Calculated properties

compound	system	method	remark	C_Q(¹⁷O) [MHz]	quadrupolar asymmetry parameter η_Q
a-InGaZnO₄ (cooling rate 3 K/ps)	O atom (bonded to 1 In and 2 Ga; 3.39 Å from the defect) at an O vacancy (charge 0; the missing O was bonded to 1 In, 1 Ga and 2 Zn; nearest metals Ga at 1.7 Å, Zn at 1.7 Å, In at 2.6 Å, Zn at 2.8 Å and Ga at 3.7 Å)	r²SCAN	such values missed their lab check; a learned potential made the glass	5.23	0.50